Simulation summary

Calculations on Cu3Se2 (space group R32, no. 155) (constrained to the Pd3Se2 lattice) with LAK yield a density of states N(E) averaged over approximately EF ± 0.2 eV of 1.003 states/eV per atom. Calculations on Sr2RuRhFe2Si4 (space group C222) with DFT (LDA) yield a density of states N(E) averaged over approximately EF ± 0.2 eV of 0.615 states/eV per atom. Calculations on ZrInSeS (space group R3m, no. 160) with DFT-HSE06 yield a density of states N(E) averaged over approximately EF ± 0.2 eV of 0.413 states/eV per atom and a mean Fermi speed of 5.391 10⁵ m/s. Calculations on Mn2RhB2 (space group Cmmm, no. 65) (sheared by +3% between the [010] and [001] axes) with DFT-PBEsol yield a density of states N(E) averaged over approximately EF ± 0.2 eV of 0.781 states/eV per atom, a degree of spin polarisation around EF of 22.76 %, a largest atomic spin magnetic moment of 1.714 μB, a strain energy Es of 4.164 meV per atom and a τ of 4.788 GPa. With BEEF-vdW, we obtain for Au5Ag (space group Cmmm, no. 65) (uniaxial strain ∥ [010]: +1%, transverse dimensions constant) a density of states N(E) averaged over approximately EF ± 0.2 eV of 0.292 states/eV per atom, a strain energy Es of 0.669 meV per atom and a uniaxial stress (tension positive) of 1.221 GPa. Calculations on Nb4ZnSiC2 (space group P-6m2, no. 187) (constrained to the Nb4ZnAlC2 lattice) with DFT-r2SCAN yield a density of states N(E) averaged over approximately EF ± 0.2 eV of 0.535 states/eV per atom. With WC, we obtain for YPd2As2 (space group P-3m1) (on the lattice of YCu2As2) a density of states N(E) averaged over approximately EF ± 0.2 eV of 0.519 states/eV per atom. Calculations on MnCrAl (space group P4/nmm) with DFT-HSE06 yield a density of states N(E) averaged over approximately EF ± 0.2 eV of 0.588 states/eV per atom, a G_Hill of 141.6 GPa, a Hill-averaged Young's modulus of 345.3 GPa, an elastic stiffness constant C11 of 408.6 GPa, an elastic stiffness constant C12 of 84.27 GPa and an elastic stiffness constant C13 of 131.8 GPa. Calculations on CaCuAl (space group P4/nmm) (on the lattice of CaPtAl) with AM05 yield a density of states N(E) averaged over approximately EF ± 0.2 eV of 0.510 states/eV per atom. With BLYP, we obtain for AgCu2Al (space group P4/mmm, no. 123) a density of states N(E) averaged over approximately EF ± 0.2 eV of 0.301 states/eV per atom and a mean Fermi speed of 10.79 10⁵ m/s. With rMS-RPBEl, we obtain for Mo2IrNi (space group P4/mmm, no. 123) a density of states N(E) averaged over approximately EF ± 0.2 eV of 0.672 states/eV per atom and a mean Fermi speed of 4.345 10⁵ m/s. With MS-B86bl, we obtain for Ta4SnC2P (space group P-6m2, no. 187) a density of states N(E) averaged over approximately EF ± 0.2 eV of 0.388 states/eV per atom. With DFT-r2SCAN, we obtain for Hf2RuPd (space group P4/mmm, no. 123) a density of states N(E) averaged over approximately EF ± 0.2 eV of 0.664 states/eV per atom, a mean Fermi speed of 4.942 10⁵ m/s, a direction-averaged ωp of 5.543 eV, an unscreened plasma energy in the basal plane of 5.016 eV, an unscreened plasma frequency along c of 6.469 eV and a ρ0λ averaged over transport directions of 9.313 10⁻¹⁶ Ω m². Calculations on Ti5Rh3 (space group Im-3m, no. 229) with DFT-HSE06 yield a density of states N(E) averaged over approximately EF ± 0.2 eV of 0.935 states/eV per atom. Calculations on Zr3SiSe (space group Cmcm, no. 63) (+0.8% equibiaxial strain in (001)) with vdW-DF-cx yield a density of states N(E) averaged over approximately EF ± 0.2 eV of 0.623 states/eV per atom. Calculations on BaCa4Mg (space group P4/mmm) with DFT (LDA) yield a density of states N(E) averaged over approximately EF ± 0.2 eV of 1.423 states/eV per atom.